DFT results

Q: What does rVV10 give for 2H-NbS2 in P63/mmc (+2.4% biaxial strain in the (0001) plane)?
A: The density of states within about 0.2 eV of the Fermi level is 1.063 states/eV per atom, the energy relative to the unstrained cell is 15.55 meV/atom and the mean in-plane stress, positive in tension is 4.949 GPa.